{"compound": "rutile SnO2", "space_group": "P4_2/mnm", "system": "N_O–In_Sn, charge +3, spin 1/2, about C1 symmetry, nucleus: Sn with 6 O at 2.02 to 2.35 Å, 3.38 Å from the atom with the most spin", "method": "PBEsol on HSE06 geometries", "remark": "the isotropic part lacks core polarization", "a_iso(¹¹⁹Sn) [MHz]": -92.9, "anisotropic ¹¹⁹Sn hyperfine coupling constant b (A∥ = a + 2b) [MHz]": -3.50}